Relaxed structures from a DFT study of C at the coincidence interface of Ru(0001) with O-terminated α-quartz SiO2(0001)

They can include metastable forms and reference structures, such as a clean host or a free molecule. Learned potentials proposed many of the starting structures, and made any amorphous part.

A periodic cell (CO48Ru91Si20), relaxed in r2SCAN with the first 25 atoms held:
160
Lattice="9.4652 2.342 0 -6.7608 7.0261 0 0.3336 -0.0335 25.4261" pbc="T T T"
Si 2.09 1.326 21.896
Si 6.592 3.058 21.914
Si 3.557 6.033 21.892
Si -1.089 5.077 21.99
O 6.552 4.449 22.728
O 3.452 4.636 22.679
O 1.813 2.608 22.83
O -4.709 7.048 22.891
O 6.249 1.89 23.028
O -1.665 6.231 23.013
O 3.222 7.204 22.991
O -0.812 3.856 23.058
Ru -3.401 7.061 24.588
Ru -0.599 7.055 24.646
Ru 7.449 2.318 24.739
Ru -0.624 2.4 24.715
Ru 2.076 2.408 24.726
Ru 4.856 2.367 24.683
Ru -1.95 4.682 24.677
Ru 0.694 4.678 24.705
Ru 3.458 4.68 24.659
Ru 6.185 4.686 24.655
Ru 2.101 7.044 24.679
Ru -5.979 7.071 24.673
Ru 4.692 7.06 24.674
Ru 1.762 0.833 1.286
Ru -2.321 3.179 1.296
Ru 0.4 3.176 1.322
Ru 3.114 3.181 1.302
Ru 5.804 3.204 1.313
Ru 8.521 3.176 1.294
Ru -3.663 5.539 1.262
Ru -0.963 5.541 1.285
Ru 1.75 5.52 1.275
Ru 4.46 5.524 1.277
Ru -2.303 7.858 1.274
Ru 0.399 7.864 1.327
Ru 3.085 7.872 1.308
Ru -0.958 2.403 3.439
Ru 1.759 2.404 3.424
Ru 4.449 2.406 3.427
Ru 7.164 2.415 3.437
Ru -2.32 4.749 3.412
Ru 3.105 4.747 3.438
Ru 0.405 4.753 3.419
Ru 5.793 4.754 3.436
Ru -6.361 7.096 3.433
Ru -3.654 7.091 3.424
Ru -0.959 7.091 3.423
Ru 1.75 7.081 3.429
Ru 4.457 7.087 3.416
Ru 1.756 0.84 5.573
Ru -2.312 3.188 5.554
Ru 0.401 3.188 5.57
Ru 3.107 3.189 5.574
Ru 5.802 3.189 5.577
Ru 8.515 3.184 5.57
Ru -3.661 5.531 5.564
Ru -0.958 5.529 5.556
Ru 1.752 5.525 5.561
Ru 4.453 5.531 5.571
Ru -2.309 7.872 5.559
Ru 0.393 7.869 5.559
Ru 3.103 7.87 5.583
Ru 0.408 0.07 7.708
Ru -0.959 2.406 7.688
Ru 1.75 2.399 7.69
Ru 4.461 2.403 7.722
Ru 7.156 2.408 7.688
Ru -2.306 4.747 7.688
Ru 0.386 4.744 7.683
Ru 5.797 4.742 7.718
Ru 3.115 4.752 7.722
Ru -3.658 7.088 7.705
Ru -0.958 7.092 7.688
Ru 1.745 7.102 7.684
Ru 4.462 7.085 7.697
Ru -2.311 3.18 9.787
Ru 0.383 3.171 9.802
Ru 3.107 3.201 9.85
Ru 8.496 3.199 9.815
Ru -0.975 5.543 9.833
Ru 1.737 5.543 9.759
Ru -2.324 7.842 9.814
Ru 3.095 7.848 9.802
Ru 0.368 7.874 9.82
Ru 1.793 0.829 9.859
Ru 5.806 3.193 9.877
Ru -3.654 5.541 9.851
Ru 4.451 5.518 9.883
Ru 1.695 2.405 11.839
Ru 0.435 4.71 11.782
Ru -6.419 7.055 11.803
Ru 1.676 7.087 11.824
Ru -0.94 2.408 11.867
Ru 4.456 2.428 11.909
Ru 7.247 2.407 11.879
Ru -2.324 4.649 11.855
Ru -0.914 7.078 11.918
Ru 4.441 7.171 11.854
Ru 3.017 4.729 12.013
Ru 5.732 4.782 12.09
Ru -3.688 7.016 12.081
C 4.312 3.926 13.262
O 4.313 1.169 13.57
O -2.972 3.688 13.601
O 1.571 4.489 13.572
O 0.444 6.853 13.597
O 2.214 9.178 13.62
O -4.518 5.777 13.7
O -0.723 2.387 13.833
O 4.083 3.659 14.522
Si -0.229 1.071 14.619
Si -3.691 4.724 14.64
Si 1.073 5.705 14.569
Si 4.541 2.078 14.9
O 1.318 1.326 15.082
O 6.09 2.285 15.226
O 2.299 6.359 15.381
O -2.542 5.48 15.488
O 0.039 5.088 15.632
O 4.866 6.225 15.674
O 8.485 3.023 16.007
O 3.684 1.578 16.145
Si 2.105 1.369 16.491
Si 7.035 2.561 16.514
Si -1.328 5.049 16.475
Si 3.465 6.067 16.455
O -1.541 3.569 17.072
O 3.269 4.6 17.098
O -4.83 7.016 17.279
O 0.271 8.194 17.306
O 1.633 2.594 17.434
O 6.493 3.736 17.483
O -1.286 6.099 17.693
O 3.405 7.099 17.684
Si -2.225 2.642 18.205
Si 2.366 3.823 18.192
Si -5.518 6.087 18.401
Si -0.673 7.425 18.364
O 1.236 4.779 18.849
O 4.854 1.285 18.88
O 6.101 5.811 18.984
O 2.643 9.11 19.058
O -1.109 2.135 19.259
O 3.295 3.309 19.394
O -4.374 5.798 19.513
O 0.286 7.094 19.611
Si -0.425 0.926 20.089
Si 4.301 2.244 20.051
Si 1.148 5.825 20.085
Si -3.569 4.553 20.161
O 2.626 6.212 20.577
O 0.967 1.383 20.74
O 5.525 3.047 20.71
O -2.113 4.942 20.756
O 3.538 1.369 21.169
O 8.047 2.764 21.258
O 0.384 5.268 21.385
O 5.057 6.302 21.38

A slab (CO48Ru91Si20), relaxed in r2SCAN with the first 25 atoms held:
160
Lattice="9.4652 2.342 0 -6.7608 7.0261 0 0 0 37.14" pbc="T T F"
Si 2.09 1.326 15.209
Si 6.592 3.058 15.228
Si 3.557 6.033 15.206
Si -1.089 5.077 15.303
O 6.552 4.449 16.041
O 3.452 4.636 15.992
O 1.813 2.608 16.143
O -4.709 7.048 16.205
O 6.249 1.89 16.342
O -1.665 6.231 16.326
O 3.222 7.204 16.305
O -0.812 3.856 16.372
Ru -3.401 7.061 17.901
Ru -0.624 2.4 18.028
Ru 2.076 2.408 18.04
Ru 4.856 2.367 17.996
Ru -1.95 4.682 17.99
Ru 0.694 4.678 18.018
Ru 3.458 4.68 17.973
Ru 6.185 4.686 17.969
Ru 2.101 7.044 17.993
Ru -5.979 7.071 17.987
Ru -0.599 7.055 17.959
Ru 4.692 7.06 17.988
Ru 7.449 2.318 18.052
O -1.025 1.622 6.494
O 3.567 2.661 6.601
O -4.173 4.883 6.571
O 0.581 6.053 6.557
O 0.001 7.228 7.496
O -1.489 2.715 7.586
O 3.102 3.797 7.644
O -4.781 6.003 7.562
Si -0.609 1.424 8.044
Si 4.046 2.571 8.145
Si 0.903 6.042 8.141
Si -3.841 4.813 8.15
O 0.89 1.576 8.555
O 5.559 2.83 8.572
O -2.414 5.197 8.747
O 2.348 6.38 8.728
O 8.151 2.677 8.995
O 4.937 6.061 9.123
O 3.423 1.501 9.178
O 0.19 5.008 9.155
Si 6.696 2.536 9.673
Si 1.922 1.335 9.765
Si -1.272 4.867 9.83
Si 3.471 5.967 9.804
O -0.182 8.069 10.274
O -1.435 3.365 10.4
O 3.213 4.476 10.376
O -4.975 6.905 10.442
O 1.65 2.443 10.915
O 6.556 3.59 10.896
O -1.414 5.905 11.068
O 3.397 6.965 11.07
Si 2.361 3.741 11.549
Si -2.2 2.535 11.56
Si -0.808 7.317 11.563
Si -5.543 6.019 11.675
O 1.246 4.708 12.205
O -1.981 8.203 12.213
O 6.138 5.78 12.271
O 2.643 9.06 12.372
O -1.113 2.089 12.664
O 3.358 3.32 12.733
O -4.343 5.783 12.747
O 0.353 7.096 12.67
Si 1.145 5.86 13.34
Si -0.416 0.858 13.432
Si 4.316 2.203 13.368
Si -3.561 4.536 13.433
O 2.601 6.24 13.905
O 0.984 1.334 14.049
O 5.572 2.99 13.991
O -2.129 4.922 14.083
O 3.552 1.374 14.518
O 8.068 2.718 14.624
O 5.039 6.295 14.645
O 0.337 5.391 14.656
Ru -0.611 0.802 20.036
Ru 2.095 0.8 20.029
Ru -1.987 3.145 20.04
Ru 3.448 3.148 20.045
Ru -3.329 5.504 20.004
Ru -0.627 5.506 20.026
Ru 2.085 5.486 20.017
Ru 4.794 5.492 20.013
Ru -1.967 7.825 20.021
Ru 3.42 7.837 20.049
Ru 0.734 3.143 20.063
Ru 6.14 3.169 20.055
Ru 0.732 7.832 20.07
Ru -0.625 2.37 22.183
Ru 2.093 2.371 22.172
Ru 4.784 2.371 22.167
Ru 7.499 2.383 22.186
Ru -1.984 4.717 22.154
Ru 0.74 4.717 22.169
Ru 3.438 4.716 22.183
Ru 6.129 4.725 22.182
Ru 2.084 7.047 22.169
Ru -6.028 7.062 22.177
Ru -3.322 7.056 22.166
Ru -0.623 7.057 22.169
Ru 4.791 7.053 22.174
Ru -0.617 0.814 24.318
Ru 2.085 0.81 24.322
Ru -1.97 3.155 24.323
Ru 0.732 3.153 24.32
Ru 3.436 3.154 24.323
Ru 6.139 3.154 24.329
Ru -3.326 5.498 24.321
Ru -0.622 5.494 24.308
Ru 2.084 5.495 24.325
Ru 4.787 5.499 24.315
Ru -1.974 7.836 24.315
Ru 0.731 7.84 24.314
Ru 3.436 7.837 24.327
Ru 4.789 2.375 26.437
Ru -1.973 4.717 26.434
Ru -0.619 7.058 26.439
Ru 2.085 7.058 26.434
Ru -0.622 2.377 26.459
Ru 2.087 2.374 26.457
Ru 7.491 2.375 26.457
Ru 0.732 4.716 26.45
Ru 3.435 4.714 26.462
Ru 6.143 4.716 26.456
Ru -6.029 7.055 26.459
Ru -3.325 7.055 26.453
Ru 4.788 7.061 26.458
Ru -0.619 0.817 28.586
Ru 2.079 0.812 28.586
Ru -1.973 3.162 28.601
Ru 0.737 3.152 28.586
Ru 3.442 3.152 28.601
Ru 6.139 3.155 28.598
Ru -3.323 5.497 28.598
Ru -0.617 5.498 28.583
Ru 2.082 5.498 28.594
Ru 4.79 5.497 28.557
Ru -1.971 7.835 28.584
Ru 0.729 7.841 28.583
Ru 3.431 7.834 28.603
Ru 4.795 2.31 30.632
Ru -0.622 2.386 30.643
Ru 2.095 2.373 30.643
Ru 7.498 2.379 30.638
Ru 0.732 4.709 30.638
Ru -1.918 4.756 30.631
Ru -6.038 7.052 30.643
Ru -3.328 7.062 30.636
Ru -0.621 7.06 30.632
Ru 2.025 7.087 30.63
Ru 3.355 4.67 30.703
Ru 6.223 4.672 30.704
Ru 4.788 7.152 30.705
C 4.788 5.496 31.671

A slab (CO48Ru91Si20), relaxed in r2SCAN with the first 25 atoms held:
160
Lattice="9.4652 2.342 0 -6.7608 7.0261 0 0 0 37.14" pbc="T T F"
Si 2.09 1.326 15.209
Si 6.592 3.058 15.228
Si 3.557 6.033 15.206
Si -1.089 5.077 15.303
O 6.552 4.449 16.041
O 3.452 4.636 15.992
O 1.813 2.608 16.143
O -4.709 7.048 16.205
O 6.249 1.89 16.342
O -1.665 6.231 16.326
O 3.222 7.204 16.305
O -0.812 3.856 16.372
Ru -3.401 7.061 17.901
Ru -0.624 2.4 18.028
Ru 2.076 2.408 18.04
Ru 4.856 2.367 17.996
Ru -1.95 4.682 17.99
Ru 0.694 4.678 18.018
Ru 3.458 4.68 17.973
Ru 6.185 4.686 17.969
Ru 2.101 7.044 17.993
Ru -5.979 7.071 17.987
Ru -0.599 7.055 17.959
Ru 4.692 7.06 17.988
Ru 7.449 2.318 18.052
O -1.026 1.63 6.495
O 3.567 2.668 6.602
O -4.175 4.887 6.569
O 0.577 6.061 6.556
O -0.003 7.235 7.497
O -1.491 2.721 7.588
O 3.101 3.803 7.646
O -4.784 6.006 7.56
Si -0.611 1.429 8.045
Si 4.045 2.577 8.146
Si -3.845 4.816 8.149
Si 0.899 6.047 8.141
O 0.888 1.58 8.556
O 5.557 2.835 8.575
O -2.42 5.201 8.749
O 2.343 6.384 8.729
O 8.15 2.681 8.995
O 4.932 6.064 9.121
O 3.421 1.505 9.178
O 0.185 5.011 9.153
Si 6.695 2.539 9.674
Si 1.921 1.339 9.765
Si -1.275 4.87 9.829
Si 3.467 5.971 9.803
O -0.182 8.071 10.274
O -1.436 3.368 10.4
O 3.21 4.479 10.377
O -4.975 6.908 10.442
O 1.65 2.445 10.917
O 6.556 3.591 10.898
O -1.415 5.908 11.068
O 3.396 6.968 11.07
Si 2.36 3.744 11.55
Si -2.2 2.537 11.561
Si -0.809 7.32 11.563
Si -5.544 6.022 11.675
O 1.245 4.71 12.205
O -1.982 8.206 12.213
O 6.136 5.782 12.27
O 2.642 9.064 12.37
O -1.115 2.093 12.667
O 3.358 3.323 12.734
O -4.345 5.785 12.748
O 0.351 7.098 12.671
Si 1.144 5.862 13.34
Si -0.417 0.86 13.432
Si 4.316 2.205 13.368
Si -3.562 4.539 13.433
O 2.6 6.241 13.905
O 0.984 1.335 14.049
O 5.573 2.991 13.991
O -2.13 4.923 14.083
O 3.552 1.376 14.518
O 8.068 2.718 14.624
O 5.039 6.295 14.645
O 0.337 5.392 14.656
Ru -0.611 0.801 20.036
Ru 2.095 0.801 20.029
Ru -1.985 3.145 20.04
Ru 3.448 3.147 20.044
Ru -3.329 5.505 20.005
Ru -0.628 5.506 20.025
Ru 2.084 5.487 20.017
Ru 4.794 5.492 20.017
Ru -1.967 7.825 20.018
Ru 3.419 7.838 20.049
Ru 0.735 3.142 20.063
Ru 6.14 3.169 20.053
Ru 0.732 7.832 20.069
Ru -0.623 2.37 22.183
Ru 2.092 2.371 22.172
Ru 4.784 2.372 22.171
Ru 7.497 2.381 22.184
Ru -1.985 4.716 22.156
Ru 0.74 4.718 22.165
Ru 3.439 4.716 22.177
Ru 6.128 4.724 22.176
Ru 2.083 7.048 22.172
Ru -6.028 7.063 22.181
Ru -3.32 7.057 22.164
Ru -0.624 7.059 22.167
Ru 4.79 7.054 22.165
Ru -0.619 0.812 24.322
Ru 2.087 0.81 24.326
Ru -1.975 3.153 24.315
Ru 0.733 3.155 24.323
Ru 3.44 3.157 24.322
Ru 6.136 3.155 24.328
Ru -3.328 5.497 24.317
Ru -0.623 5.495 24.306
Ru 2.088 5.493 24.315
Ru 4.787 5.496 24.322
Ru -1.973 7.84 24.315
Ru 0.73 7.84 24.32
Ru 3.437 7.836 24.326
Ru -0.618 2.374 26.446
Ru -1.973 4.72 26.439
Ru 0.729 4.714 26.439
Ru -3.324 7.055 26.444
Ru -0.617 7.058 26.44
Ru 2.084 7.061 26.442
Ru 2.089 2.377 26.456
Ru 4.789 2.376 26.469
Ru 7.488 2.375 26.458
Ru 3.44 4.715 26.472
Ru 6.138 4.715 26.467
Ru -6.028 7.058 26.454
Ru 4.787 7.054 26.455
Ru -0.621 0.817 28.58
Ru 2.088 0.811 28.581
Ru -1.96 3.165 28.553
Ru 0.733 3.155 28.584
Ru 3.438 3.156 28.602
Ru 6.138 3.157 28.604
Ru -3.325 5.496 28.585
Ru -0.622 5.496 28.586
Ru 2.069 5.502 28.552
Ru 4.788 5.494 28.6
Ru -1.969 7.824 28.556
Ru 0.732 7.839 28.583
Ru 3.433 7.836 28.583
Ru -0.616 2.373 30.627
Ru 2.041 2.35 30.639
Ru 7.536 2.351 30.638
Ru -1.991 4.72 30.628
Ru 0.736 4.697 30.628
Ru -6.029 7.059 30.627
Ru -3.326 7.056 30.625
Ru -0.61 7.073 30.628
Ru 2.086 7.064 30.625
Ru 4.785 7.108 30.64
Ru 4.792 2.286 30.75
Ru 6.221 4.762 30.747
Ru 3.351 4.759 30.752
C 4.786 3.944 31.717
